{"compound": "CPbSeSn", "space_group": "P3m1", "method": "rev-vdW-DF2", "average volume per atom [Å³/atom]": 25.2}
{"compound": "CdMgTe2", "space_group": "P3m1", "system": "shear strain of +1.5% between the [1-100] and [0001] directions", "method": "DFT (PBE)", "m_e* [m_0]": 0.11}